Simulation summary

alpha-aluminum oxide, W_i, charge 0, atom: Al with 6 O at 1.82 to 2.21 Å and 1 W at 2.24 Å, 2.2 Å from the defect by HSE06 ΔSCF on r²SCAN geometries (remark: such values missed their lab check, which had only other elements) -> Al 2p core-level binding energy shift from the defect-free crystal -1.11 eV